FePd5Cu6 (space group Immm) by r2SCAN -> density of states within about 0.4 eV of the Fermi energy 0.573 states/eV per atom, DOS spin polarization near E_F -39.05 %, max. atomic spin moment m_s 3.396 μ_B
Al6 Pt1 Rh5 (space group Cmmm, orthorhombic) by LAK -> density of states within about 0.4 eV of the Fermi energy 0.301 states/eV per atom
ZrNi8Zn3 (space group P3m1), neutral Ni vacancy (site 1 of 4), 36-atom cell by LDA -> density of states within about 0.4 eV of the Fermi energy 0.994 states/eV per atom
Sc3Zr3MnAs2 (space group P31m) by r2SCAN -> density of states within about 0.4 eV of the Fermi energy 1.044 states/eV per atom
MnAl12 (space group Im-3), Cd substituting for Al, 1 in 24 by HSE06 -> density of states within about 0.4 eV of the Fermi energy 0.247 states/eV per atom
Ni2 Pt2 W1 (space group C2/m, monoclinic) by BEEF-vdW -> density of states within about 0.4 eV of the Fermi energy 0.884 states/eV per atom
Ag1 Pd4 Sr1 (space group F-43m, cubic), calcium incorporated on the strontium sublattice (CaSr), sublattice concentration 1/4 by LDA -> density of states within about 0.4 eV of the Fermi energy 0.616 states/eV per atom
Ag5 Au1 Cu2 (space group Pmm2, orthorhombic) by LDA -> density of states within about 0.4 eV of the Fermi energy 0.272 states/eV per atom
SrPt3Ga4 (space group P4/mmm), Ni substituting for Pt (5-fold site), 16.7% Ni by PBEsol -> density of states within about 0.4 eV of the Fermi energy 0.463 states/eV per atom
Zn3Ga5 (space group R-3m) by r2SCAN (remark: doubtful) -> density of states within about 0.4 eV of the Fermi energy 0.346 states/eV per atom
Hf1 Nb2 S8 Zr1 (space group C2/m, monoclinic), neutral missing sulfur atom (VS) (site 4 of 4), periodic cell with 24 atoms by HSEsol -> density of states within about 0.4 eV of the Fermi energy 0.406 states/eV per atom
Al4 Pt2 Rh1 Ru1 (space group P4mm, tetragonal), gold incorporated on the ruthenium sublattice (AuRu), sublattice concentration 1/4 by BEEF-vdW -> density of states within about 0.4 eV of the Fermi energy 0.362 states/eV per atom